Formula  System  Method  Remark  Result
Al₂O₃(11̄02) (α phase, clean surface)  S atom (bonded to H and C, and to Al of the surface; donating an H bond to O) of intact adsorbed EtSH, surface coverage 0.82 nm⁻²  HSE06 ΔSCF on r2SCAN+rVV10 geometries  not checked against measurements; at best metastable, as a reacted form is lower  S 2p3/2 core-level shift relative to S bonded to H and C in gas-phase ethanethiol -0.33 eV
p(2×2)-O/Ir(111) (0.25 ML, fcc hollow)  S atom (bonded to O and 2 Cl, and to Ir of the surface) of intact adsorbed SOCl2, surface coverage 0.98 nm⁻²  RPBE ΔSCF on r2SCAN+rVV10 geometries  not checked against measurements; at best metastable, as a reacted form is lower  ΔBE(S 2p3/2) vs. S bonded to O and 2 Cl in SOCl₂(g) (adsorbate-free surface work function added) -3.01 eV
uncovered, distorted (100) face of TaN in its cubic phase  S atom (bonded to H and C, and to Ta of the surface) of intact adsorbed MeSH, surface coverage 0.65 nm⁻²  r2SCAN ΔSCF on r2SCAN+rVV10 geometries  not checked against measurements; the thin slab distorts; the surface is metastable, as it has a lower form; the slab is probably too thin, so it may be 0.4 eV off  core-level S 2p3/2 binding-energy shift (relative to S bonded to H and C in gaseous MeSH, after adding the adsorbate-free surface's work function) -1.77 eV; initial-state part of the S 2p3/2 shift (relative to S bonded to H and C in gaseous MeSH, after adding the adsorbate-free surface's work function) 1.64 eV; final-state (screening) part of the S 2p3/2 shift (relative to S bonded to H and C in gaseous MeSH, after adding the adsorbate-free surface's work function) -3.41 eV
bare Co(0001) surface  S atom (in F2S; bonded to 2 F, and to 3 Co of the surface) of reacted SF4 (split into F2S (on Co) and 2 × F (on Co)), surface coverage 1.19 nm⁻²  PBEsol ΔSCF on r2SCAN+rVV10 geometries  not checked against measurements; other products may be lower  EB(S 2p3/2) + Φ(adsorbate-free surface) − EB(S 2p3/2 of S bonded to 4 F in gas-phase SF₄) -7.31 eV
clean Y₂O₃(111) (bixbyite, space group Ia-3)  S atom (in C2H5S; bonded to C, and to 3 Y of the surface) of reacted EtSH (split into C2H5S (on Y) and H (on O)), surface coverage 0.52 nm⁻²  r2SCAN ΔSCF on r2SCAN+rVV10 geometries  not checked against measurements; other products may be lower  S 2p3/2 core-level shift relative to S bonded to H and C in gas-phase ethanethiol -2.87 eV; initial-state part of the S 2p3/2 shift (relative to S bonded to H and C in gaseous EtSH) -0.90 eV; final-state (screening) part of the S 2p3/2 shift (relative to S bonded to H and C in gaseous EtSH) -1.97 eV
α-cristobalite SiO2(101) with 4.9 single silanols per nm²  S atom (in C2H7NSSb; bonded to H and Sb) of the adsorbed product of the step O-Sb(NMe2)2* + H2S → O-Sb(NMe2)(SH)* + HNMe2 (earlier: Sb(NMe2)3 binds at O-H and loses NMe2 as HNMe2), coverage 0.61 per nm²  r2SCAN ΔSCF on r2SCAN+rVV10 geometries  not checked against measurements; the product may have lower forms; less sure, as electrons probably drifted into a level that the hole pulls down  S 2p3/2 CLS relative to S coordinated to 2 H in an isolated H₂S molecule -1.71 eV; screening contribution to the S 2p3/2 binding energy shift with respect to S bound to 2 H atoms in gaseous H₂S -1.97 eV
bare monoclinic ZrO2(-111)  S atom (bonded to H and C, and to Zr of the surface; donating an H bond to O) of intact adsorbed BuSH, coverage 0.75 per nm²  PBEsol ΔSCF on r2SCAN+rVV10 geometries  not checked against measurements; at best metastable, as a reacted form is lower  core-level S 2p3/2 binding-energy shift (relative to S bonded to H and C in gaseous BuSH) -0.76 eV
bare hexagonal La₂O₃(0001) surface  S atom (bonded to H and C, and to La of the surface) of intact adsorbed EtSH, surface coverage 0.83 nm⁻²  PBEsol ΔSCF on r2SCAN+rVV10 geometries  not checked against measurements; at best metastable, as a reacted form is lower; a little less sure, as it converged slowly  S 2p3/2 core-level shift relative to S bonded to H and C in gas-phase ethanethiol -0.72 eV
amorphous Ta₂O₅ surface at a coverage of 4.7 OH per nm²  S atom (bonded to H and C, and to Ta of the surface) of intact adsorbed EtSH, surface coverage 0.79 nm⁻²  r2SCAN ΔSCF on r2SCAN+rVV10 geometries  not checked against measurements; one small patch, and a learned potential made the glass; the surface is metastable, as it has a lower form  S 2p3/2 core-level shift relative to S bonded to H and C in gas-phase ethanethiol -0.67 eV; initial-state part of the S 2p3/2 shift (relative to S bonded to H and C in gaseous EtSH) 0.88 eV; final-state (screening) part of the S 2p3/2 shift (relative to S bonded to H and C in gaseous EtSH) -1.55 eV
bare InP (110) substrate  S atom (bonded to 2 H, and to In of the surface) of intact adsorbed H2S, surface coverage 0.68 nm⁻²  HSE06 ΔSCF on r2SCAN+rVV10 geometries  not checked against measurements  S 2p3/2 CLS relative to S coordinated to 2 H in an isolated H₂S molecule -1.77 eV